First-principles data

tetragonal ordered AlP0.25As0.75 (I-42m, no. 121) by PET-OMAD-S (machine-learned potential) (remark: without LO-TO splitting) → highest optical phonon frequency at Γ 400 cm-1